| compound | symmetry | case | functional | remark | result |
|---|---|---|---|---|---|
| bcc Cr | - | (311) facet, 5.5-Å-thick slab | PBEsol | - | average nearest-neighbor distance 2.258 angstrom; slab thickness d between the centres of the outermost atoms 4.623 angstrom; minimum nearest-neighbour distance 2.130 angstrom |
| Cr3 Sn1 | Pm3̄n | - | LDA | - | density of states within about 0.4 eV of the Fermi energy 0.977 states/eV per atom |
| Hf4 Ni1 Pd7 Sn4 | P4̄3m | - | r2SCAN | - | mass density 11.92 g/cm3; average nearest-neighbor distance 2.800 angstrom; a-axis lattice constant 6.523 angstrom; avg. distance from Pd to its 8 NNs 2.832 angstrom; avg. distance from Ni to its 8 NNs 2.779 angstrom |
| MgPt5Pd2 | I4/mmm | - | EAM (force field) | - | bulk modulus B 235 GPa |
| N2 S1 Te2 Y4 | C2/m | - | WC | - | average electron effective mass 0.55 m₀ |
| 1T-TiSe₂ | - | - | vdW-DF3-opt1 | - | density of states within about 0.4 eV of the Fermi energy 0.354 states/eV per atom |
| Pt2 Se2 Y7 | Imm2 | (010) facet, 7.5-Å-thick slab | r2SCAN+SOC | doubtful: it includes the strain energy of another functional's geometry | surface energy σ 1.50 J/m2 |
| IrPd3In4 | P4/mmm | neutral In vacancy (next to 6 In and 8 Pd), 32-atom cell, from the pure elements | PBEsol | - | defect formation enthalpy ΔH_f 1.54 eV |
| TiW2MoAl12 | Pmm2 | neutral O interstitial, 32-atom cell | r2SCAN | - | density of states within about 0.4 eV of the Fermi energy 0.298 states/eV per atom |
| Mg1 Nb2 S4 | Pnnm | neutral interstitial hydrogen (Hᵢ), supercell of 28 atoms | HSE06 | doubtful: a missing or small moment may come from starting with too little spin, or none | calculated energy of the lowest unoccupied state relative to the highest occupied state 0.000 eV |
| Al4 Ir3 Rh1 | I4/mmm | (100) facet, 8.4-Å-thick slab | r2SCAN | - | work function φ 5.12 eV |
| Ag4 Ge2 Sc3 | P31m | neutral silver self-interstitial (Agᵢ), supercell of 27 atoms | r2SCAN | - | density of states within about 0.4 eV of the Fermi energy 0.383 states/eV per atom |